DFT results

| compound | symmetry | system | theory | result |
|---|---|---|---|---|
| rhombohedral MgY2HfO6 | R-3 | - | SevenNet-l3i5 (machine-learned potential) | polycrystalline shear modulus in the Voigt-Reuss-Hill approximation 61.91 GPa; Young's modulus E in the Hill approximation 153.9 GPa; stiffness matrix element C11 289.6 GPa; stiffness matrix element C12 115.4 GPa; stiffness matrix element C13 29.78 GPa; stiffness matrix element C33 108.9 GPa |
| rhombohedral CuInSn | R-3m | - | r2SCAN | DOS near EF (about ±0.2 eV) 0.399 states/eV per atom |
| monoclinic In2Ga2STe5 | Cm | biaxial ε∥ = +4.5%, (100) plane | LDA | DOS near EF (about ±0.2 eV) 0.119 states/eV per atom |
| monoclinic Sr2Ir2Al7Cd | P2/m | - | PBEsol | formation energy per atom -0.46 eV atom⁻¹ |